Calculated properties

Calculations on a Ni5Pt2(101) slab in #139 (7.9 Å film) with r²SCAN yield a magnetic moment of 0.7 Bohr magnetons per atom.
With r²SCAN, we obtain for SnSi3C in #44 a mean density of states in a window of roughly ±0.4 eV centred on E_F of 0.078 states/eV per atom.
With r²SCAN+SOC, we obtain for Zr2N2Te in #194 a mean density of states in a window of roughly ±0.2 eV centred on E_F of 0.088 states/eV per atom.
With SevenNet-0 (machine-learned potential), we obtain for Pt2W5Cr in #115 a ΔE_f of -0.1 eV atom⁻¹.